At the PBE level, Zn5MgS6 (space group P3m1) shows a heat of formation of -0.9 eV per atom.

At the LDA level, AgCu2AuSn2 (space group I4mm) shows a heat of formation of -0.1 eV per atom.

At the LAK level, rutile vanadium dioxide (space group P42/mnm) (remark: doubtful: it includes the strain energy of another functional's geometry) shows a heat of formation of -2.7 eV per atom. Experimentally, it has a formation enthalpy of -713 kJ/mol (tetragonal).

At the PBEsol level, ordered PdGe0.5Si0.5 (space group P21/m) (remark: doubtful: it includes the strain energy of another functional's geometry) shows a heat of formation of -0.6 eV per atom.

According to PBEsol, VTaO4 (space group I41md) has a heat of formation of -2.7 eV per atom.

At the PBEsol level, ordered Ta0.5Nb0.5Sb (space group Imm2) shows a heat of formation of 0.0 eV per atom.

At the PET-OMat-S (machine-learned potential) level, InYBN3 (space group I4mm) shows a heat of formation of 0.0 eV per atom.

At the r2SCAN level, ordered ZrS0.5Se1.5 (space group P3m1) (remark: doubtful: it includes the strain energy of another functional's geometry) shows a heat of formation of -1.4 eV per atom.

According to MACE-MPA-0 (machine-learned potential), gamma-Nb4N3 has a heat of formation of -1.0 eV per atom.

At the PBE level, A-type scandia (remark: doubtful: it includes the strain energy of another functional's geometry) shows a heat of formation of -3.4 eV per atom. Experiment gives Sc2O3 (Ia-3) a formation enthalpy of -1910.6 kJ/mol.

At the LDA level, Ni2Pd2GeSi3 (space group Pm) (remark: doubtful: it includes the strain energy of another functional's geometry) shows a heat of formation of -0.5 eV per atom.

At the optB86b-vdW level, NbZrHfN3 (space group P-3m1) (P-3m1 order with 0% unlike pairs) (remark: doubtful: it includes the strain energy of another functional's geometry) shows a heat of formation of -1.7 eV per atom.

According to r2SCAN, CdKAs (space group P4/nmm) (remark: doubtful: it includes the strain energy of another functional's geometry) has a heat of formation of -0.6 eV per atom.

According to MACE-MPA-0 (machine-learned potential), PX-phase PTO has a heat of formation of -2.5 eV per atom. Experimentally, PbTiO3 (distorted CaTiO3 type, P4mm) has a formation enthalpy of -286.5 kcal/mol (298 K).

At the PET-OMAD-S (machine-learned potential) level, Pb3SnSe4 (space group P4/mmm) shows a heat of formation of -0.5 eV per atom.

At the r2SCAN level, KScTi2O6 (space group Amm2) shows a heat of formation of -3.2 eV per atom.

At the MACE-MPA-0 (machine-learned potential) level, ZrZn2In (space group P4/mmm) shows a heat of formation of -0.3 eV per atom.

At the SCAN level, Zn2PbP2 (space group P-4m2) (remark: doubtful: it includes the strain energy of another functional's geometry) shows a heat of formation of 0.1 eV per atom.

At the PBEsol level, Sn2ZrCo2 (space group I4/mmm) shows a heat of formation of -0.1 eV per atom.

According to PBE+U, FeNaRb4O4 (space group Pmmn) has a heat of formation of -1.4 eV per atom.

At the WC level, BaPd2P2 (space group P4/mmm) (remark: doubtful: it includes the strain energy of another functional's geometry) shows a heat of formation of -0.8 eV per atom.

According to PBE+D3, Sb2AlAs3 (space group P3m1) (remark: doubtful: it relaxed to a cell whose proportions differ from the given one's by over 8%) has a heat of formation of 0.0 eV per atom.

At the MACE-MPA-0 (machine-learned potential) level, SnIn (space group P63/mmc) (remark: doubtful: it relaxed to a cell whose proportions differ from the given one's by over 8%) shows a heat of formation of 0.1 eV per atom.

At the LDA level, Ge2Au2Te5 (space group P-3m1) (remark: doubtful: it includes the strain energy of another functional's geometry) shows a heat of formation of 0.0 eV per atom.